First-principles data

Task: estimate the r²SCAN+rVV10 result for perovskite BaZrO3 with 1 Zn for Zr and 2 Nb for Zr in 8 formula units (lowest arrangement found, stress-free, space group P4/m) (remark: not checked against measurements; its symmetry isn't settled).
Answer: average bond length dav of Zr 2.092 Å, minimum Zr bond distance d_min 2.047 Å, ECoN(Zr) 6, largest Zr displacement magnitude u_max from ideal positions 0.00 Å and largest O displacement magnitude u_max from ideal positions 0.13 Å

Task: estimate the r²SCAN+rVV10 result for (Zn, Ta) co-doped SrZrO3 perovskite (1 Zn and 2 Ta on Zr sites per 8 f.u.) (most stable ordering identified (P-1), optimized at zero stress) (remark: not checked against measurements).
Answer: average bond length dav of Zr 2.091 Å, minimum Zr bond distance d_min 2.056 Å, ECoN(Zr) 6, largest Zr displacement magnitude u_max from ideal positions 0.00 Å and largest O displacement magnitude u_max from ideal positions 0.51 Å